Relaxed structures from a DFT study of Cd on Ga's site next to Cd on Ga's site in GaN (P63mc)

They can include metastable forms and reference structures, such as a clean host or a free molecule. Learned potentials proposed many of the starting structures, and made any amorphous part.

A periodic cell (Cd2Ga148N150, charge +1, net moment 3 μB), relaxed in HSE06:
300
Lattice="15.9242 0 0 -7.9621 13.7908 0 0 0 15.534" pbc="T T T"
Ga 6.369 1.835 0.001
Ga 9.553 1.835 0
Ga -1.589 4.593 0
Ga 1.592 4.595 -0.001
Ga 4.775 4.591 0.002
Ga 7.961 4.586 0.005
Ga 11.15 4.585 0.005
Ga -3.175 7.348 0.006
Ga 6.362 7.342 0.014
Ga 9.56 7.343 0.019
Ga 0.003 7.352 0.001
Ga 3.182 7.352 0
Ga -4.768 10.112 0.015
Ga -1.585 10.114 0.004
Ga 1.59 10.114 -0.001
Ga 4.765 10.115 0.007
Ga -6.367 12.877 0.004
Ga -3.181 12.873 0.001
Ga 0 12.871 0
Ga 6.362 12.876 0.001
N -0.001 1.84 1.945
N 3.185 1.839 1.949
N 12.735 1.84 1.947
N 1.588 10.115 1.949
N 3.178 12.874 1.947
N 6.36 12.877 1.948
N 6.368 1.838 1.953
N 9.551 1.838 1.952
N -1.591 4.596 1.951
N 1.592 4.596 1.951
N 4.776 4.594 1.953
N 7.96 4.59 1.955
N 11.146 4.591 1.954
N 6.364 7.348 1.959
N -3.179 7.351 1.953
N 0.001 7.354 1.952
N 3.182 7.353 1.951
N 9.555 7.351 1.971
N -4.775 10.112 1.967
N -1.589 10.115 1.953
N 4.766 10.117 1.953
N 7.958 10.113 1.955
N -6.369 12.876 1.951
N -3.182 12.873 1.951
N -0.003 12.872 1.952
Ga 1.591 0.925 2.583
Ga 4.776 0.92 2.585
Ga 7.96 0.919 2.587
Ga 11.144 0.92 2.584
Ga 14.329 0.927 2.578
Ga 0 3.677 2.585
Ga 3.183 3.676 2.586
Ga 6.366 3.674 2.587
Ga 9.554 3.674 2.588
Ga 12.742 3.676 2.584
Ga -1.587 6.432 2.589
Ga 1.591 6.433 2.586
Ga 4.769 6.431 2.587
Ga 7.956 6.427 2.579
Ga 11.157 6.428 2.58
Ga -3.176 9.188 2.579
Ga 0.001 9.192 2.586
Ga 3.176 9.192 2.582
Ga 6.357 9.192 2.572
Ga 9.549 9.196 2.588
Ga -4.776 11.959 2.576
Ga -1.592 11.953 2.587
Ga 1.589 11.953 2.585
Ga 4.768 11.957 2.579
Ga 7.956 11.961 2.57
N 1.591 0.928 4.534
N 4.775 0.921 4.539
N 7.959 0.921 4.54
N 11.142 0.924 4.536
N 14.327 0.936 4.526
N 0.001 3.68 4.538
N 3.184 3.678 4.539
N 6.367 3.677 4.542
N 9.553 3.68 4.542
N 12.741 3.681 4.536
N -1.589 6.434 4.542
N 1.591 6.434 4.539
N 4.77 6.432 4.54
N 7.953 6.429 4.531
N 11.16 6.43 4.53
N -3.173 9.185 4.53
N -0.001 9.191 4.537
N 3.169 9.191 4.532
N 6.343 9.189 4.52
N -4.776 11.961 4.527
N -1.596 11.952 4.542
N 1.586 11.954 4.538
N 4.764 11.959 4.527
N 7.953 11.978 4.516
N 9.543 9.2 4.565
Ga 9.558 7.334 5.125
Ga -4.756 10.12 5.128
Ga 7.914 10.144 5.138
Ga -0.004 1.843 5.17
Ga 3.183 1.842 5.171
Ga 6.368 1.838 5.172
Ga 9.551 1.839 5.174
Ga 12.734 1.844 5.168
Ga -1.591 4.595 5.173
Ga 1.591 4.597 5.172
Ga 4.774 4.595 5.173
Ga 7.959 4.592 5.171
Ga 11.15 4.592 5.17
Ga -3.178 7.351 5.172
Ga 0.002 7.354 5.174
Ga 3.179 7.356 5.171
Ga 6.363 7.352 5.154
Ga -1.587 10.113 5.171
Ga 1.585 10.116 5.17
Ga 4.752 10.122 5.151
Ga -6.371 12.88 5.154
Ga -3.184 12.875 5.17
Ga -0.003 12.873 5.174
Ga 3.175 12.878 5.171
Ga 6.35 12.891 5.151
N -0.003 1.844 7.125
N 3.186 1.844 7.126
N 6.369 1.84 7.127
N 9.546 1.842 7.128
N 12.724 1.852 7.12
N -1.589 4.596 7.128
N 1.594 4.598 7.127
N 4.776 4.598 7.129
N 7.957 4.584 7.13
N 11.155 4.574 7.125
N 9.573 7.152 7.066
N -3.175 7.351 7.133
N 0.005 7.354 7.129
N 3.181 7.357 7.128
N 6.365 7.353 7.115
N -1.562 10.118 7.126
N 1.58 10.121 7.123
N 4.706 10.134 7.103
N -4.594 10.195 7.066
N 7.755 10.24 7.054
N -6.364 12.882 7.104
N -3.176 12.883 7.128
N -0.006 12.877 7.128
N 3.165 12.884 7.125
N 6.313 12.93 7.094
Ga 6.286 9.208 7.686
Cd 9.487 9.243 7.744
Ga 4.758 11.97 7.748
Ga 7.91 12.044 7.712
Ga 1.59 0.932 7.758
Ga 4.775 0.933 7.768
Ga 7.96 0.921 7.765
Ga 11.14 0.927 7.761
Ga 14.314 0.95 7.761
Ga 0.004 3.68 7.763
Ga 3.182 3.68 7.762
Ga 6.357 3.671 7.769
Ga 9.557 3.672 7.767
Ga 12.75 3.672 7.766
Ga -1.577 6.429 7.767
Ga 1.593 6.432 7.764
Ga 4.767 6.434 7.757
Ga 7.926 6.412 7.782
Ga 11.194 6.394 7.782
Ga -3.124 9.181 7.778
Ga 0.012 9.189 7.765
Ga 3.154 9.196 7.758
Ga -4.777 11.995 7.778
Ga -1.587 11.953 7.767
Ga 1.584 11.957 7.762
N 6.16 9.08 9.635
N 7.942 12.162 9.62
N 4.778 0.922 9.718
N 7.959 0.92 9.717
N 11.142 0.925 9.716
N 1.605 0.95 9.712
N 14.313 0.964 9.712
N 0.005 3.685 9.715
N 3.187 3.684 9.715
N 6.369 3.675 9.72
N 9.556 3.675 9.721
N 12.747 3.678 9.717
N -1.582 6.433 9.72
N 1.596 6.434 9.717
N 4.768 6.424 9.715
N 7.969 6.429 9.731
N 11.182 6.395 9.726
N -3.138 9.184 9.725
N 0.01 9.189 9.718
N 3.159 9.189 9.715
N -4.779 11.949 9.727
N -1.593 11.952 9.72
N 1.588 11.955 9.717
N 4.771 11.961 9.71
N 9.757 9.061 9.866
Ga -0.002 1.848 10.349
Ga 6.348 12.924 10.346
Ga 3.192 1.85 10.358
Ga 6.371 1.835 10.359
Ga 9.55 1.835 10.357
Ga 12.728 1.851 10.359
Ga -1.586 4.595 10.357
Ga 1.594 4.598 10.356
Ga 4.776 4.583 10.362
Ga 7.963 4.576 10.365
Ga 11.161 4.567 10.368
Ga -3.167 7.345 10.369
Ga 6.365 7.3 10.386
Ga 9.597 7.251 10.421
Ga 0.007 7.352 10.359
Ga 3.179 7.352 10.359
Ga -4.678 10.129 10.416
Ga -1.562 10.118 10.367
Ga 1.58 10.123 10.362
Ga 4.713 10.144 10.373
Cd 7.963 10.176 10.363
Ga -6.365 12.908 10.351
Ga -3.179 12.879 10.361
Ga -0.001 12.876 10.357
Ga 3.175 12.882 10.352
N 0.001 1.837 12.303
N 3.187 1.838 12.308
N 6.369 1.836 12.309
N 9.553 1.835 12.308
N 12.737 1.836 12.31
N -1.59 4.594 12.308
N 1.595 4.595 12.307
N 4.778 4.592 12.309
N 7.962 4.59 12.314
N 11.152 4.584 12.316
N 6.371 7.344 12.322
N -3.18 7.351 12.319
N 0.004 7.354 12.309
N 3.187 7.354 12.308
N -1.583 10.113 12.315
N 1.594 10.115 12.31
N 4.778 10.111 12.313
N -6.371 12.866 12.305
N -3.185 12.87 12.311
N 0 12.871 12.308
N 3.185 12.87 12.304
N 6.371 12.87 12.302
N 9.564 7.32 12.355
N -4.755 10.114 12.351
N 7.969 10.084 12.504
Ga 1.592 0.921 12.942
Ga 4.778 0.919 12.947
Ga 7.962 0.917 12.947
Ga 11.146 0.918 12.945
Ga 14.332 0.921 12.942
Ga 0.003 3.675 12.943
Ga 3.183 3.674 12.948
Ga -1.583 6.429 12.949
Ga 1.594 6.432 12.946
Ga -1.59 11.953 12.949
Ga 1.592 11.954 12.946
Ga 4.778 11.956 12.946
Ga 6.368 3.67 12.95
Ga 9.556 3.669 12.951
Ga 12.747 3.67 12.951
Ga 4.77 6.425 12.954
Ga 7.961 6.419 12.974
Ga 11.167 6.413 12.972
Ga -3.163 9.186 12.969
Ga 0.007 9.19 12.951
Ga 3.179 9.191 12.951
Ga 6.348 9.173 12.99
Ga 9.587 9.164 12.988
Ga -4.776 11.959 12.962
Ga 7.96 11.968 12.973
N 1.593 0.919 14.893
N 4.777 0.918 14.897
N 7.961 0.918 14.898
N 11.145 0.918 14.895
N 14.331 0.919 14.893
N 0.002 3.676 14.894
N 3.184 3.675 14.897
N 6.368 3.674 14.9
N 9.555 3.674 14.901
N 12.743 3.675 14.899
N -1.587 6.432 14.898
N 1.593 6.433 14.896
N 4.774 6.429 14.9
N 7.961 6.43 14.918
N 11.154 6.427 14.917
N -3.177 9.189 14.914
N 0.002 9.191 14.899
N 3.181 9.191 14.898
N 6.354 9.182 14.932
N 9.57 9.18 14.935
N -4.777 11.951 14.909
N -1.592 11.951 14.899
N 1.59 11.951 14.896
N 4.775 11.951 14.895
N 7.961 11.958 14.919
Ga 0 1.838 15.528
Ga 3.185 1.838 15.532
Ga 12.738 1.836 15.53
Ga 7.963 10.107 15.53
Ga 3.181 12.872 15.53

A periodic cell (Cd2Ga148N150, net moment 2 μB), relaxed in HSE06:
300
Lattice="15.9242 0 0 -7.9621 13.7908 0 0 0 15.534" pbc="T T T"
Ga 6.37 1.838 0.001
Ga 9.555 1.836 0
Ga -1.589 4.594 0
Ga 7.962 4.591 0.002
Ga 11.15 4.587 0.004
Ga -3.176 7.349 0.006
Ga 6.364 7.348 0.006
Ga 9.559 7.346 0.016
Ga 0.004 7.353 0
Ga -4.767 10.113 0.016
Ga -1.583 10.115 0.004
Ga 4.771 10.115 -0.001
Ga -6.367 12.88 0.006
Ga -3.18 12.874 0.002
Ga 0.002 12.872 0
Ga 6.365 12.876 -0.001
N -0.001 1.841 1.946
N 12.735 1.84 1.947
N 3.182 7.354 1.946
N 1.589 10.115 1.947
N 4.766 10.117 1.947
N 7.959 10.114 1.95
N 3.179 12.874 1.945
N 6.36 12.878 1.947
N 3.186 1.84 1.951
N 6.369 1.838 1.953
N 9.552 1.839 1.952
N -1.592 4.596 1.952
N 1.592 4.597 1.951
N 4.776 4.595 1.951
N 7.961 4.591 1.953
N 11.146 4.592 1.954
N 6.364 7.348 1.953
N -3.179 7.351 1.954
N 0 7.354 1.952
N 9.555 7.351 1.969
N -4.774 10.114 1.969
N -1.588 10.116 1.954
N -6.367 12.879 1.953
N -3.18 12.875 1.953
N -0.001 12.873 1.952
Ga 1.591 0.925 2.585
Ga 4.776 0.922 2.587
Ga 7.961 0.919 2.588
Ga 11.145 0.92 2.584
Ga 14.329 0.925 2.58
Ga 0 3.677 2.586
Ga 3.184 3.678 2.586
Ga 6.367 3.676 2.587
Ga 9.554 3.675 2.589
Ga 12.741 3.676 2.586
Ga -1.588 6.433 2.59
Ga 1.592 6.435 2.586
Ga 4.771 6.433 2.585
Ga 7.956 6.43 2.578
Ga 11.154 6.43 2.582
Ga -3.177 9.189 2.582
Ga 0.002 9.193 2.586
Ga 3.178 9.192 2.58
Ga 6.359 9.193 2.568
Ga 9.548 9.197 2.589
Ga -4.776 11.96 2.578
Ga -1.591 11.953 2.589
Ga 1.591 11.953 2.584
Ga 4.77 11.956 2.579
Ga 7.957 11.96 2.568
N 1.591 0.929 4.535
N 4.776 0.922 4.54
N 7.959 0.921 4.541
N 11.142 0.923 4.537
N 14.327 0.935 4.528
N 0 3.679 4.539
N 3.183 3.678 4.538
N 6.367 3.677 4.54
N 9.552 3.679 4.543
N 12.74 3.68 4.537
N -1.59 6.434 4.543
N 1.59 6.434 4.539
N 4.768 6.432 4.535
N 7.953 6.429 4.527
N 11.159 6.43 4.53
N -3.174 9.186 4.53
N -0.002 9.191 4.537
N 3.168 9.19 4.528
N 6.343 9.188 4.513
N -4.776 11.963 4.527
N -1.595 11.952 4.543
N 1.586 11.954 4.537
N 4.765 11.958 4.525
N 7.953 11.978 4.513
N 9.542 9.201 4.562
Ga 9.555 7.336 5.134
Ga -4.761 10.121 5.134
Ga 7.911 10.142 5.146
Ga -0.004 1.841 5.174
Ga 3.182 1.842 5.174
Ga 6.368 1.839 5.173
Ga 9.552 1.839 5.176
Ga 12.734 1.843 5.172
Ga -1.592 4.595 5.176
Ga 1.591 4.597 5.174
Ga 4.773 4.597 5.174
Ga 7.958 4.595 5.173
Ga 11.149 4.593 5.174
Ga -3.181 7.352 5.175
Ga 0.001 7.354 5.176
Ga 3.18 7.357 5.174
Ga 6.362 7.354 5.158
Ga -1.589 10.113 5.174
Ga 1.586 10.115 5.172
Ga 4.755 10.119 5.156
Ga -6.373 12.878 5.158
Ga -3.186 12.875 5.173
Ga -0.002 12.873 5.176
Ga 3.178 12.875 5.173
Ga 6.353 12.887 5.156
N -0.004 1.843 7.127
N 3.185 1.843 7.126
N 6.369 1.839 7.127
N 9.547 1.841 7.129
N 12.725 1.85 7.122
N -1.591 4.596 7.13
N 1.592 4.597 7.127
N 4.774 4.594 7.126
N 7.955 4.582 7.129
N 11.156 4.572 7.127
N 9.569 7.161 7.067
N 6.362 7.344 7.105
N -3.179 7.351 7.135
N 0.001 7.354 7.13
N 3.179 7.355 7.127
N -1.567 10.117 7.127
N 1.575 10.12 7.122
N 4.701 10.132 7.096
N -4.602 10.196 7.067
N 7.744 10.239 7.051
N -6.365 12.882 7.105
N -3.176 12.884 7.129
N -0.006 12.876 7.129
N 3.165 12.882 7.125
N 6.315 12.927 7.096
Ga 6.273 9.198 7.731
Ga 7.91 12.033 7.731
Ga 1.589 0.928 7.765
Ga 4.774 0.933 7.77
Ga 7.96 0.92 7.766
Ga 11.141 0.923 7.764
Ga 14.315 0.944 7.766
Ga 0.003 3.678 7.766
Ga 3.181 3.679 7.766
Ga 6.356 3.673 7.77
Ga 9.555 3.674 7.769
Ga 12.747 3.671 7.769
Ga -1.582 6.429 7.77
Ga 1.593 6.432 7.766
Ga 4.768 6.433 7.765
Ga 7.925 6.417 7.78
Ga 11.181 6.397 7.78
Ga -3.135 9.183 7.78
Ga 0.009 9.19 7.769
Ga 3.155 9.196 7.766
Cd 9.469 9.242 7.752
Ga -4.78 11.992 7.78
Ga -1.59 11.953 7.769
Ga 1.585 11.955 7.764
Ga 4.761 11.961 7.751
N 6.179 9.083 9.63
N 7.962 12.171 9.63
N 4.78 0.924 9.72
N 7.96 0.92 9.718
N 11.142 0.922 9.718
N 1.612 0.956 9.715
N 14.312 0.961 9.716
N 0.001 3.683 9.718
N 3.183 3.678 9.717
N 6.367 3.672 9.72
N 9.553 3.675 9.722
N 12.744 3.678 9.719
N -1.588 6.433 9.722
N 1.588 6.431 9.718
N 4.755 6.4 9.715
N 7.961 6.43 9.729
N 11.175 6.399 9.727
N -3.14 9.187 9.727
N 0.001 9.189 9.719
N 3.138 9.189 9.716
N -4.773 11.954 9.729
N -1.591 11.954 9.722
N 1.587 11.954 9.718
N 4.774 11.954 9.71
N 9.774 9.067 9.867
Ga 0 1.843 10.349
Ga 3.181 7.352 10.349
Ga 4.739 10.103 10.342
Ga 3.185 12.871 10.349
Ga 6.359 12.909 10.342
Ga 6.372 1.837 10.359
Ga 9.552 1.835 10.357
Ga 12.73 1.847 10.359
Ga 3.191 1.851 10.359
Ga -1.589 4.594 10.357
Ga 1.593 4.596 10.354
Ga 4.769 4.585 10.359
Ga 7.956 4.586 10.361
Ga 11.156 4.571 10.367
Ga -3.174 7.348 10.369
Ga 6.338 7.336 10.352
Ga 9.582 7.259 10.421
Ga 0.003 7.352 10.357
Ga -4.681 10.136 10.421
Ga -1.566 10.118 10.367
Ga 1.58 10.117 10.359
Cd 7.907 10.144 10.352
Ga -6.369 12.907 10.352
Ga -3.179 12.881 10.362
Ga 0.002 12.875 10.357
N 0.002 1.838 12.305
N 3.189 1.84 12.311
N 6.372 1.837 12.31
N 9.554 1.836 12.309
N 12.738 1.836 12.311
N -1.591 4.594 12.31
N 1.594 4.595 12.308
N 4.778 4.591 12.311
N 7.962 4.591 12.313
N 11.151 4.586 12.317
N 6.37 7.347 12.311
N -3.181 7.352 12.321
N 0.003 7.354 12.31
N 3.186 7.353 12.305
N -1.581 10.114 12.317
N 1.593 10.115 12.311
N 4.781 10.108 12.303
N -6.364 12.874 12.311
N -3.18 12.874 12.313
N 0.002 12.872 12.309
N 3.187 12.87 12.304
N 6.376 12.87 12.303
N 9.563 7.324 12.357
N -4.747 10.12 12.357
N 7.986 10.099 12.514
Ga 1.594 0.922 12.943
Ga 4.779 0.922 12.947
Ga 7.964 0.918 12.946
Ga 11.148 0.915 12.943
Ga 14.334 0.916 12.94
Ga 0.003 3.675 12.942
Ga 3.185 3.677 12.947
Ga 6.368 3.674 12.947
Ga 9.555 3.672 12.949
Ga 12.745 3.67 12.95
Ga -1.585 6.431 12.948
Ga 1.596 6.434 12.942
Ga 4.775 6.432 12.943
Ga 0.009 9.192 12.95
Ga 3.188 9.193 12.94
Ga 4.784 11.948 12.935
Ga -1.588 11.954 12.949
Ga 1.596 11.953 12.943
Ga 7.954 6.427 12.963
Ga 11.162 6.418 12.97
Ga -3.163 9.189 12.97
Ga 6.365 9.182 12.971
Ga 9.584 9.176 12.986
Ga -4.775 11.963 12.963
Ga 7.97 11.961 12.971
N 1.595 0.924 14.896
N 4.779 0.92 14.899
N 7.962 0.919 14.898
N 11.146 0.919 14.895
N 14.332 0.922 14.893
N 0.002 3.677 14.895
N 3.185 3.677 14.898
N 6.369 3.675 14.899
N 9.555 3.675 14.9
N 12.743 3.675 14.9
N -1.587 6.432 14.899
N 1.593 6.434 14.895
N 4.774 6.431 14.895
N 7.961 6.431 14.913
N 11.155 6.427 14.917
N -3.173 9.19 14.917
N 0.003 9.191 14.9
N 3.182 9.192 14.893
N 6.358 9.184 14.925
N 9.577 9.18 14.939
N -4.774 11.954 14.913
N -1.59 11.952 14.9
N 1.592 11.952 14.895
N 4.777 11.952 14.891
N 7.964 11.967 14.925
Ga 0 1.839 15.529
Ga 3.186 1.84 15.532
Ga 12.739 1.836 15.53
Ga 1.593 4.596 15.532
Ga 4.776 4.595 15.532
Ga 3.184 7.354 15.529
Ga 1.594 10.113 15.53
Ga 7.966 10.11 15.52
Ga 3.185 12.871 15.527

A periodic cell (Cd2Ga148N150, charge -1, net moment 1 μB), relaxed in HSE06:
300
Lattice="15.9242 0 0 -7.9621 13.7908 0 0 0 15.534" pbc="T T T"
Ga 9.547 1.839 0
Ga 7.963 4.598 -0.001
Ga 11.149 4.595 0
Ga -3.189 7.36 0
Ga 3.195 7.364 0
Ga 9.553 7.352 -0.001
Ga 4.774 10.098 0
N 6.415 1.844 1.95
N 3.377 1.954 1.862
N 4.801 4.635 1.949
N -4.76 10.07 1.95
N 7.94 10.073 1.949
N -6.374 12.646 1.862
N -3.185 12.871 1.943
N 9.55 1.842 1.954
N 12.691 1.842 1.957
N -1.62 4.636 1.957
N 1.594 4.609 1.96
N 7.967 4.6 1.952
N 11.143 4.599 1.955
N 9.553 7.348 1.952
N -3.191 7.356 1.954
N 0 7.36 1.955
N 3.189 7.363 1.956
N 6.372 7.353 1.951
N -1.591 10.111 1.952
N 1.592 10.113 1.952
N 4.772 10.105 1.956
N 0.002 12.869 1.952
N 3.18 12.868 1.955
N 6.359 12.863 1.96
N -0.221 1.966 2.134
Cd 1.643 0.889 2.563
Ga 4.81 0.933 2.571
Ga 7.972 0.916 2.591
Ga 11.121 0.915 2.593
Ga 14.231 0.891 2.646
Ga 3.211 3.7 2.576
Ga 6.371 3.681 2.579
Ga 9.553 3.679 2.588
Ga 12.734 3.68 2.591
Ga -0.026 3.778 2.646
Ga 1.598 6.446 2.59
Ga 4.784 6.448 2.59
Ga 7.961 6.435 2.586
Ga 11.144 6.435 2.588
Ga -1.602 6.459 2.593
Ga -3.178 9.185 2.591
Ga 0 9.197 2.587
Ga 3.181 9.195 2.591
Ga 6.361 9.181 2.59
Ga 9.552 9.189 2.579
Ga -4.774 11.916 2.571
Ga 1.589 11.949 2.587
Ga 4.77 11.941 2.59
Ga 7.955 11.917 2.576
Ga -1.597 11.954 2.58
N 4.772 0.924 4.536
N 7.959 0.918 4.545
N 11.133 0.918 4.548
N 3.184 3.686 4.541
N 6.368 3.679 4.538
N 9.551 3.678 4.543
N -1.598 6.447 4.548
N 1.591 6.443 4.546
N 4.776 6.441 4.545
N 7.96 6.436 4.541
N 11.144 6.437 4.543
N -3.186 9.196 4.545
N -0.003 9.197 4.542
N 3.18 9.196 4.544
N 6.363 9.191 4.545
N 9.551 9.193 4.538
N 4.769 11.948 4.546
N 7.954 11.947 4.541
N -4.785 11.953 4.536
N -1.597 11.954 4.537
N 1.587 11.951 4.542
N 14.298 0.909 4.59
N -0.009 3.71 4.59
N 12.735 3.679 4.55
N 1.567 0.933 4.737
Ga 6.364 1.839 5.171
Ga 9.545 1.84 5.181
Ga 12.717 1.842 5.199
Ga -0.031 1.855 5.209
Ga 3.184 1.851 5.197
Ga -1.608 4.613 5.199
Ga 1.599 4.606 5.193
Ga 4.776 4.6 5.173
Ga 7.958 4.597 5.174
Ga 11.141 4.599 5.178
Ga -3.191 7.361 5.181
Ga -0.002 7.36 5.179
Ga 3.184 7.358 5.179
Ga 6.369 7.355 5.179
Ga 9.552 7.357 5.174
Ga -4.782 10.117 5.171
Ga -1.595 10.117 5.175
Ga 1.589 10.114 5.178
Ga 4.773 10.111 5.179
Ga 7.958 10.111 5.173
Ga -6.381 12.865 5.197
Ga -3.195 12.876 5.166
Ga -0.006 12.87 5.175
Ga 3.179 12.869 5.179
Ga 6.365 12.86 5.193
N 6.371 1.84 7.126
N 9.55 1.84 7.133
N 12.727 1.842 7.147
N -1.602 4.605 7.147
N 1.592 4.601 7.144
N 4.779 4.601 7.127
N 7.961 4.598 7.128
N 11.142 4.599 7.131
N -3.189 7.357 7.133
N -0.002 7.358 7.132
N 3.184 7.357 7.131
N 6.369 7.354 7.131
N 9.552 7.354 7.128
N -4.779 10.11 7.126
N -1.593 10.114 7.128
N 1.59 10.114 7.131
N 4.774 10.111 7.131
N 7.958 10.108 7.127
N -3.187 12.871 7.123
N -0.002 12.871 7.128
N 3.18 12.871 7.132
N 6.365 12.868 7.144
N 3.194 1.848 7.154
N -0.024 1.852 7.165
N -6.374 12.857 7.154
Ga 1.585 0.923 7.752
Ga 4.78 0.919 7.765
Ga 7.959 0.919 7.763
Ga 11.138 0.917 7.772
Ga 14.322 0.92 7.782
Ga -0.006 3.684 7.782
Ga 3.188 3.684 7.772
Ga 6.369 3.678 7.762
Ga 9.551 3.679 7.767
Ga 12.732 3.681 7.775
Ga -1.596 6.443 7.772
Ga 1.591 6.441 7.769
Ga 4.777 6.437 7.765
Ga 7.961 6.435 7.765
Ga 11.144 6.436 7.767
Ga -3.187 9.195 7.763
Ga -0.002 9.196 7.767
Ga 3.183 9.194 7.768
Ga 6.368 9.192 7.765
Ga 9.553 9.193 7.762
Ga -4.776 11.949 7.765
Ga 4.772 11.949 7.769
Ga 7.958 11.944 7.772
Ga -1.596 11.953 7.761
Ga 1.589 11.952 7.767
N 1.592 0.919 9.714
N 4.786 0.916 9.713
N 7.964 0.917 9.714
N 11.143 0.916 9.721
N 14.328 0.918 9.732
N -0.001 3.68 9.731
N 3.189 3.684 9.717
N 6.372 3.679 9.713
N 9.554 3.677 9.719
N 12.735 3.679 9.721
N -1.592 6.44 9.721
N 1.592 6.442 9.717
N 4.778 6.437 9.716
N 7.962 6.435 9.718
N 11.146 6.434 9.719
N -3.183 9.192 9.714
N 0 9.194 9.719
N 3.183 9.194 9.719
N 6.368 9.191 9.716
N 9.554 9.19 9.713
N -4.771 11.945 9.713
N -1.589 11.949 9.712
N 4.771 11.948 9.717
N 7.958 11.944 9.717
N 1.592 11.95 9.719
Ga 3.19 1.839 10.339
Ga 6.373 1.839 10.349
Ga -4.777 10.108 10.349
Ga -6.369 12.865 10.339
Ga -3.182 12.869 10.348
Ga 0.003 1.836 10.37
Ga 9.554 1.838 10.356
Ga 12.734 1.84 10.357
Ga -1.597 4.599 10.357
Ga 1.596 4.602 10.351
Ga 4.781 4.598 10.354
Ga 7.962 4.596 10.355
Ga 11.146 4.597 10.36
Ga -3.186 7.355 10.356
Ga 0 7.355 10.359
Ga 3.185 7.355 10.356
Ga 6.37 7.354 10.354
Ga 9.554 7.354 10.355
Ga -1.592 10.113 10.353
Ga 1.592 10.112 10.357
Ga 4.777 10.111 10.356
Ga 7.962 10.108 10.354
Ga 0 12.87 10.353
Ga 3.184 12.87 10.359
Ga 6.366 12.865 10.351
N 0.009 1.833 12.329
N 3.209 1.846 12.279
N 6.384 1.842 12.295
N 9.556 1.839 12.305
N 12.73 1.843 12.299
N -1.602 4.602 12.299
N 1.603 4.607 12.29
N 4.788 4.601 12.301
N 7.965 4.597 12.306
N 11.146 4.596 12.311
N -3.186 7.352 12.305
N 0.002 7.354 12.31
N 3.189 7.356 12.305
N 6.372 7.353 12.304
N 9.556 7.351 12.306
N -4.774 10.098 12.295
N -1.59 10.11 12.304
N 1.593 10.112 12.308
N 4.777 10.108 12.305
N 7.963 10.101 12.301
N -6.364 12.846 12.279
N -3.176 12.866 12.293
N 0.003 12.869 12.304
N 3.186 12.869 12.31
N 6.366 12.855 12.29
Ga 1.633 0.895 12.926
Ga 4.793 0.916 12.927
Ga 7.967 0.918 12.941
Ga 11.147 0.919 12.948
Ga 14.316 0.903 12.939
Ga 0.005 3.698 12.939
Ga 3.188 3.681 12.928
Ga 6.373 3.676 12.943
Ga 9.556 3.676 12.945
Ga 12.742 3.675 12.949
Ga -1.593 6.435 12.948
Ga 1.597 6.436 12.949
Ga 4.78 6.435 12.943
Ga 7.963 6.434 12.943
Ga 11.148 6.434 12.945
Ga -3.182 9.189 12.941
Ga 0.001 9.192 12.946
Ga 3.187 9.192 12.945
Ga 6.37 9.191 12.943
Ga 9.557 9.191 12.943
Ga -4.767 11.939 12.927
Ga -1.59 11.949 12.943
Ga 4.779 11.946 12.949
Ga 7.96 11.946 12.928
Ga 1.594 11.951 12.946
N 1.815 0.79 14.823
N 14.163 0.816 14.846
N 0.004 3.874 14.846
N 4.851 0.904 14.864
N 7.974 0.914 14.89
N 11.112 0.914 14.896
N 3.192 3.696 14.871
N 6.376 3.679 14.895
N 9.554 3.678 14.898
N 12.739 3.677 14.903
N 4.783 6.44 14.893
N 7.963 6.434 14.895
N 11.145 6.434 14.898
N -1.606 6.467 14.896
N 1.612 6.471 14.899
N -3.175 9.184 14.89
N 0.003 9.196 14.897
N 3.184 9.193 14.895
N 6.368 9.185 14.893
N 9.556 9.186 14.895
N -4.728 11.894 14.864
N -1.579 11.943 14.893
N 1.591 11.947 14.897
N 4.755 11.916 14.899
N 7.949 11.935 14.871
Cd 0.054 1.807 15.505
Ga 3.265 1.84 15.492
Ga 6.395 1.837 15.532
Ga 12.711 1.826 15.531
Ga -1.596 4.626 15.531
Ga 1.606 4.626 15.529
Ga 4.78 4.6 15.53
Ga 0.002 7.356 15.53
Ga 6.373 7.352 15.532
Ga -4.764 10.091 15.532
Ga -1.59 10.11 15.53
Ga 1.594 10.112 15.531
Ga 7.96 10.108 15.53
Ga -6.331 12.8 15.492
Ga 6.35 12.844 15.529
Ga -3.178 12.867 15.516
Ga 0.003 12.87 15.53
Ga 3.184 12.867 15.53
